First-principles data

When Hf$_2$ZrTaN$_4$ [#156] is calculated with DFT-HSE06 (remark: doubtful: it includes the strain energy of another functional's geometry), the formation enthalpy is -1.6 eV per atom.
We ran DFT-r2SCAN on Na$_2$Ca$_2$AsP [#115] and found that its average electronic part of the relative permittivity is 5.538, its directionally averaged long-wavelength refractive index is 2.353 and its birefringence n$_∥$ − n$_⊥$ relative to the optic axis is 0.002.
When CoGe$_2$ [#64] (-0.75% (001) biaxial strain) is calculated with PET-OMat-S (machine-learned potential), the volume per atom is 15 Å³ per atom.
When Rb2LiRhBr6 [P-3m1] (+2% uniaxial strain along [11-20]) is calculated with DFT-PBEsol, the frequency of the lowest Γ-point optical mode (negative values denote imaginary frequencies) is 21.45 cm^-1, the average electronic part of the relative permittivity is 3.736 and the directionally averaged long-wavelength refractive index is 1.933.